{"formula": "tetragonal Sr4BiNTe", "sg": "No. 107", "xc": "r²SCAN+rVV10", "cell volume per atom [Å³/atom]": 31.4}
{"formula": "tetragonal Zr2TiPd", "sg": "No. 123", "xc": "r²SCAN", "cell volume per atom [Å³/atom]": 19.4}
{"formula": "tetragonal AcCrO4", "sg": "No. 141", "xc": "r²SCAN+U", "cell volume per atom [Å³/atom]": 16.1}
{"formula": "cubic MgTiPdZn", "sg": "No. 216", "xc": "r²SCAN", "cell volume per atom [Å³/atom]": 15.7}